Computed values

Formula, Space group, System, Method, Remark, Conduction band minimum below the vacuum level [eV]
F₆KSb(001) surface, No. 225, thickness t = 9.0 Å, PBEsol+D3(BJ), -, 4.67
calcium magnesium oxide Ca₂MgO₃, No. 71, "(001) surface, thickness t = 4.9 Å", r2SCAN+D4, -, 1.34
As₃Ga₅PSb(010) surface, No. 8, thickness t = 6.0 Å, hybrid DFT (HSE06), -, 4.61
Zn5SSe3Te, R3m, "(11-20) surface, 4.0 Å film", GAM, -, 3.23
ordered Mg₀.₅Cd₀.₅S(112̄0) surface, No. 160, thickness t = 8.1 Å, hybrid DFT (HSE06), -, 3.49
strontium bismuth iodide Sr₂BiI, -, "film with its surfaces parallel to the (112̄0) planes, approximately 10 Å thick, indexed in the ordered unit cell, with Sb on the outermost Bi sites", hybrid DFT (HSE06), -, 2.46
sodium gallium arsenide NaGaAs, No. 12, "(001) surface, thickness t = 21.3 Å", vdW-DF-C09, -, 2.29
CaNO₂Ta(100) surface, No. 140, thickness t = 8.1 Å, r2SCAN+D3(BJ), -, 3.21
cesium uranium silver selenide CsUAgSe₃, No. 63, "(110) surface, thickness t = 8.1 Å", DFT (r2SCAN), -, 3.76
silver copper sulfide AgCuS, No. 62, "(100) surface, thickness t = 11.9 Å", r2SCAN+D3(BJ)-ATM, -, 2.96
C₂N₂H₅Cl, No. 36, "2D slab, 2 ML", vdW-DF-cx, doubtful, 3.30
Cs₃FH₂(100) surface, No. 139, thickness t = 10.8 Å, rSCAN, -, 0.69
CMgN₂(112̄0) surface, No. 166, thickness t = 6.5 Å, DFT-PBEsol, -, 1.98
Be2Zn3SSe4, I-4m2, "(100) surface, 3.8 Å film", DFT (r2SCAN), -, 2.64
Ge₄SSe₂Te, -, 2D slab, DFT-PBEsol, -, 3.45
magnesium beryllium zinc sulfide MgBe₂Zn₂S₅, No. 160, "(112̄0) surface, thickness t = 3.7 Å", DFT-PBEsol, -, 3.17
alpha-Sn, Fd-3m, "(311) surface, 7.9 Å film, hydrogen-capped", SCAN+rVV10, -, 4.02
BiSeBr, -, "As substituting for Se in a sheet, 1 in 12", DFT-PBEsol, doubtful, 5.83
lead cadmium sulfide Pb₂CdS₃, No. 71, "(001) surface, thickness t = 6.1 Å", hybrid DFT (HSE06), -, 4.12
Cl₂Fr₄O(100) surface, No. 139, thickness t = 11.6 Å, N12, -, 1.35
ordered Mg₀.₅Hg₀.₅S(010) surface, No. 33, thickness t = 8.1 Å, hybrid DFT (HSE06), -, 3.85
SrAg2Te2, C2/c, "(001) surface, 13.5 Å film", r2SCAN+D3(BJ)-ATM, -, 3.48
Sn4SeTe3, P2/c, "(110) surface, 11.1 Å film", rev-vdW-DF2, -, 3.92
calcium oxide CaO₂, No. 33, "(010) surface, thickness t = 7.2 Å", N12-SX, -, 1.21